DFT results

- cubic Y2O3, germanium incorporated on the yttrium sublattice neighboring a native oxygen interstitial, charge +2, spin 1/2, on the Y site with 6 O at a mean 2.28 Å, about C1 symmetry: r²SCAN on HSE06 geometries net spin on all the Ge atoms 0.00 electrons, net spin on all the O atoms 1.03 electrons, net spin on all the Y atoms -0.02 electrons
- adsorbed H atom on B-precovered Rh(211), B precoverage 10.3 × 10¹⁴ cm⁻², 1.07 nm² cell: optB88-vdW//rev-vdW-DF2 (remark: the same calculation in rev-vdW-DF2 missed its lab check on clean surfaces) formation energy (against H2(g)) -0.65 eV, change in adsorption energy from the clean surface (positive if weaker) -0.13 eV
- aluminum (111) (clean starting surface, added oxygen coverage 4.8 nm⁻²), recoil ejection of O from the surface, kick along the outward normal to the O atom, which has 3 O-Al bonds to the surface and lies 0.01 Å below the highest atom, 0.83 nm² cell at 0 K: r²SCAN molecular dynamics (remark: not checked against measurements) outward kinetic energy left to the O once it has escaped (estimated after a recoil of 9.763 eV) 0.04 eV, outward kinetic energy left to the O once it has escaped (estimated after a recoil of 10.3 eV) 1.16 eV, outward kinetic energy left to the O once it has escaped (estimated after a recoil of 11.27 eV) 2.49 eV
- amorphous multicomponent oxide with In, Ga and Zn cations in a mole ratio of 2:3:1, O atom (bonded to 3 In; 3.62 Å from the defect) at interstitial H (charge -1; as a hydroxyl; nearest metals In at 2.6 Å, Ga at 2.8 Å, In at 2.9 Å, Ga at 3.0 Å and In at 3.1 Å): LAK on r²SCAN geometries (remark: such values missed their lab check; a learned potential made the glass; metals trap two of the electrons, and in HSE06 such forms are almost never as stable as charge +1; includes a lasting rearrangement of the glass) quadrupole coupling C_Q of ¹⁷O 4.91 MHz